{"formula": "magnesium cadmium zinc selenide Mg2CdZn2Se5", "sg": "I-4m2", "case": "+1.2% uniaxial strain along [100]", "xc": "DFT (r2SCAN)", "directionally averaged hole effective mass (harmonic mean) [m0]": 0.451, "ΔE vs. the undeformed cell [meV atom⁻¹]": 0.626, "uniaxial normal stress (compression negative) [GPa]": 0.694}
{"formula": "cubic WO3", "xc": "GLLB-SC", "directionally averaged hole effective mass (harmonic mean) [m0]": 2.095}
{"formula": "tungsten telluride WTe2", "sg": "P-6m2", "case": "-1.5% biaxial strain in the (0001) plane, other dimensions held", "xc": "TASK", "directionally averaged hole effective mass (harmonic mean) [m0]": 0.600}
{"formula": "SrAgTeBr", "sg": "P4/nmm", "xc": "DFT (r2SCAN)", "directionally averaged hole effective mass (harmonic mean) [m0]": 0.655}
{"formula": "scandium gold oxide Sc3AuO6", "sg": "P-1", "xc": "DFT (r2SCAN)", "directionally averaged hole effective mass (harmonic mean) [m0]": 1.742}
{"formula": "copper mercury indium telluride CuHgInTe3", "sg": "Cm", "xc": "TASK", "remark": "doubtful: the gap is so narrow that the bands may be inverted", "directionally averaged hole effective mass (harmonic mean) [m0]": 0.130}
{"formula": "gallium hafnium oxide Ga2HfO5", "sg": "Cmcm", "xc": "revTPSS", "remark": "doubtful", "directionally averaged hole effective mass (harmonic mean) [m0]": 1.352}
{"formula": "Mg2SnGeP4", "sg": "I-4", "xc": "AM05", "directionally averaged hole effective mass (harmonic mean) [m0]": 0.287}
{"formula": "BaSiSe3", "sg": "C2/m", "xc": "hybrid DFT (HSE06)", "remark": "doubtful", "directionally averaged hole effective mass (harmonic mean) [m0]": 1.043}
{"formula": "SrTiAs2O8", "sg": "C2/c", "case": "on the lattice of SrTiP2O8", "xc": "DFT (r2SCAN)", "remark": "doubtful", "directionally averaged hole effective mass (harmonic mean) [m0]": 1.401}
{"formula": "SrGaTaO5", "sg": "C2/c", "xc": "DFT (r2SCAN)", "directionally averaged hole effective mass (harmonic mean) [m0]": 2.568}
{"formula": "sodium zinc cadmium arsenide Na2ZnCdAs2", "sg": "P-4m2", "xc": "M11-L", "directionally averaged hole effective mass (harmonic mean) [m0]": 0.287}
{"formula": "ytterbium indium oxide YbIn2O4", "sg": "C2/m", "case": "+4.5% shear strain between [0001] and [1-100]", "xc": "DFT (PBEsol)", "remark": "4f levels left out", "directionally averaged hole effective mass (harmonic mean) [m0]": 1.592, "ΔE vs. the undeformed cell [meV atom⁻¹]": 2.944, "shear stress [GPa]": 1.464}
{"formula": "cesium cadmium zinc germanide Cs4CdZnGe2", "sg": "C2/m", "case": "+1.5% biaxial strain in the (001) plane", "xc": "DFT (r2SCAN)", "directionally averaged hole effective mass (harmonic mean) [m0]": 0.702, "ΔE vs. the undeformed cell [meV atom⁻¹]": 1.189, "half-trace of the in-plane stress tensor (compression negative) [GPa]": 0.335}
{"formula": "C10H14O4Pt", "sg": "P-1", "xc": "r²SCAN+D3(BJ)", "remark": "doubtful", "directionally averaged hole effective mass (harmonic mean) [m0]": 2.438}
{"formula": "CdIn2S4", "sg": "R-3m", "xc": "vdW-DF-C09", "directionally averaged hole effective mass (harmonic mean) [m0]": 0.898, "experiment": "CdIn2S4 (Fd-3m): hole mass = 0.3 m_e"}
{"formula": "trigonal Se", "sg": "P3_121", "case": "+4.5% uniaxial strain along [11-20], other dimensions held", "xc": "rev-vdW-DF2", "directionally averaged hole effective mass (harmonic mean) [m0]": 0.263, "ΔE vs. the undeformed cell [meV atom⁻¹]": 4.113, "uniaxial normal stress (compression negative) [GPa]": 1.150, "experiment": "unstrained Se (trigonal, P3121): hole mass = 1.4 m_e (density-of-states)"}
{"formula": "KMg4Bi3 intermetallic", "sg": "P4/mmm", "xc": "DFT (r2SCAN)", "directionally averaged hole effective mass (harmonic mean) [m0]": 0.376}
{"formula": "CdHgZnS3", "sg": "P3m1", "xc": "DFT (PBEsol)", "directionally averaged hole effective mass (harmonic mean) [m0]": 0.185, "isotropic shear modulus μ (Hill approximation) [GPa]": 19.91, "VRH Young's modulus [GPa]": 54.15, "C11 [GPa]": 92.28, "C12 [GPa]": 47.47}
{"formula": "TiO2(B)", "sg": "C2/m", "case": "+2.25% shear strain between [001] and [010]", "xc": "DFT (r2SCAN)", "remark": "doubtful", "directionally averaged hole effective mass (harmonic mean) [m0]": 3.784, "experiment": "unstrained TiO2 (anatase, I41/amd): hole mass = 0.8 m_e"}
{"formula": "Cs2LiInCl6", "sg": "Fm-3m", "case": "on the lattice of Cs2LiFeCl6", "xc": "TPSS", "remark": "doubtful", "directionally averaged hole effective mass (harmonic mean) [m0]": 1.375}
{"formula": "Pb3SiO5", "sg": "I4/mcm", "xc": "DFT (PBEsol)", "directionally averaged hole effective mass (harmonic mean) [m0]": 0.674}
{"formula": "lead tin beryllium selenide PbSnBeSe3", "sg": "P2_1/m", "xc": "DFT (r2SCAN)", "directionally averaged hole effective mass (harmonic mean) [m0]": 0.350}
{"formula": "Sc2GeTe4", "sg": "Fd-3m", "xc": "DFT (LDA)", "directionally averaged hole effective mass (harmonic mean) [m0]": 0.249}